Calculated properties

Within ωB97X-D3(BJ), the product complex for the gas-phase ligand-exchange reaction Mo(CH$_2$CHCH$_2$)$_4$ + Si$_2$H$_6$ → MoH(CH$_2$CHCH$_2$)$_3$ + CH$_2$CHCH$_2$SiH$_2$SiH$_3$ (S = 0) is found to have an entropy change from the isolated reactants at 298 K and 1 bar of -135.6 J/(mol K), a bond length d_Mo–Si of the additional bond between the two reacting species of 2.67 Å, a Mayer bond order of the extra molybdenum–silicon bond connecting the two reactant fragments of 0.44, a bond length d_Mo–H of the additional bond between the two reacting species of 1.75 Å, a Mayer bond order of the extra molybdenum–hydrogen bond connecting the two reactant fragments of 0.45 and a Hirshfeld fragment charge (first reactant) of 0.09 e.

A pair made of a cadmium dopant on a gallium site and a scandium dopant on a gallium site in wurtzite GaN (P6$_3$mc) (charge 0, spin 1/2, about Cs symmetry, nucleus: Ga with 4 N at 1.89 to 1.96 Å, 3.92 Å from the atom with the most spin, mean of 2 alike) was studied in r²SCAN on HSE06 geometries, where its e²qQ/h for ⁶⁹Ga equals -8.56 MHz and its spin density integrated over the atom's Voronoi cell equals -0.001 electrons.

the gas-phase insertion MoH2(EtCp)2 + SiF2 → MoH(SiHF2)(EtCp)2 was studied in transition-state theory with Eckart tunneling on r²SCAN-D4//ωB97X-D3(BJ) (remark: the same calculation in ωB97M-V missed its lab check on rates; part of the path wasn't followed, so the barrier may be higher; may be far slower at low pressure), where its log10 k$_{HPL}$ at 100 °C (k in cm³/molecule/s) equals -15.4, its log10 k$_{HPL}$ at 200 °C (k in cm³/molecule/s) equals -15.3, its log10 k$_{HPL}$ at 300 °C (k in cm³/molecule/s) equals -15.2 and its log10 k$_{HPL}$ at 400 °C (k in cm³/molecule/s) equals -15.1.

the surface reaction SiF$_4$(a) → SiF$_3$(a) + F(a) on the Si termination of tetragonal WSi$_2$(112) in the presence of 9.6 preadsorbed F atoms per nm² (lateral cell area: 1.24 nm²) was studied in harmonic transition-state theory on rev-vdW-DF2 (remark: this method missed its lab check on clean surfaces' barriers; the surface itself rearranges; may include a further rebuilding of the surface), where its log10 of the forward rate coefficient in s⁻¹ at 200 °C equals -12.8, its log10 of the forward rate coefficient in s⁻¹ at 300 °C equals -8.6, its log10 of the forward rate coefficient in s⁻¹ at 400 °C equals -5.7 and its log10 of the probability of reaction per impinging gas molecule at 300 °C, provided the layer does not block it equals -21.1.